Formula & Symmetry & Case & Functional & Remark & Result \\
\hline
WN & P63/mmc, hexagonal & W-site Nb (NbW) (site 2 of 2), substitution level 1/16 & optB88-vdW & - & D(E) averaged from about 0.4 eV below to about 0.4 eV above EF 0.343 states/eV per atom \\
Fe4Co3Pd & Im-3m, cubic & - & PBE & doubtful & D(E) averaged from about 0.4 eV below to about 0.4 eV above EF 0.943 states/eV per atom; degree of spin polarisation around EF -67.12 % \\
ZrTiSi4(110) & F222, orthorhombic & thickness t = 8.5 Å & PBEsol & - & average nearest-neighbor distance 2.538 Å; slab thickness between the outermost nuclei 7.579 Å; minimum atomic pair distance r_min 2.452 Å \\
Co3NiSi4 & R3 & Pt substituting for Ni, 1 in 4 & r2SCAN & - & D(E) averaged from about 0.4 eV below to about 0.4 eV above EF 0.332 states/eV per atom \\
Al4PSb2As & Cm, monoclinic & - & LDA & - & calculated VBM–CBM gap 0.88 eV \\
CrMnSe2(10-10) & P-3m1, trigonal & thickness t = 9.9 Å & PBE & not the ground state & E_surf 0.52 J/m^2 \\
TiCd(100) & P4/nmm, tetragonal & thickness t = 10.0 Å & r2SCAN & - & D(E) averaged from about 0.2 eV below to about 0.2 eV above EF 0.895 states/eV per atom \\
Mg3ZnS4 & P-6m2, hexagonal & Zn-site Li (LiZn), substitution level 1/4 & PBE & doubtful: the moment doesn't fit the electron count, so bands are partly filled on this k-mesh & net magnetic moment of the simulation cell (spin only) 0.593 Bohr magnetons; maximum local spin moment 0.042 Bohr magnetons \\
Mn3P2 & C2/m, monoclinic & neutral missing Mn atom (VMn) (11-fold site), cell size N_atoms = 30 & PBE & - & D(E) averaged from about 0.4 eV below to about 0.4 eV above EF 0.859 states/eV per atom; degree of spin polarisation around EF -11.23 %; net magnetic moment of the simulation cell (spin only) 24.63 Bohr magnetons; maximum local spin moment 2.414 Bohr magnetons \\
In2TeSe & R3m, rhombohedral & - & PBEsol+D3(BJ) & doubtful: the gap is so narrow that the bands may be inverted & harmonic average of the effective mass of holes over crystal directions 0.145 m0 \\
CsI3(001) & Pnma, orthorhombic & thickness t = 15.7 Å & PBE & - & average nearest-neighbor distance 3.196 Å; slab thickness between the outermost nuclei 15.53 Å; minimum atomic pair distance r_min 2.860 Å \\
AgCu2Sn & Pmmn & - & PBEsol & - & volume 15.3 Å3/atom \\
ferroelectric LiTaO3(11-20) & R3c, rhombohedral & thickness t = 5.1 Å & PBE & doubtful: it includes the strain energy of another functional's geometry & E_surf 1.01 J/m^2 \\
Heusler Ru2FeSn & - & neutral missing Ru atom (VRu), cell size N_atoms = 32 & PBEsol & - & D(E) averaged from about 0.4 eV below to about 0.4 eV above EF 0.767 states/eV per atom; degree of spin polarisation around EF 26.06 %; net magnetic moment of the simulation cell (spin only) 31.17 Bohr magnetons; maximum local spin moment 2.991 Bohr magnetons \\
AuCu3 & P-6m2 & - & PBEsol & - & elastic stiffness coefficient c33 248.5 GPa; elastic stiffness coefficient c44 40.73 GPa \\
Zn2Al3 & Immm, orthorhombic & - & PET-MAD-S 1.6 (machine-learned potential) & - & ΔEf 0.04 eV atom⁻¹ \\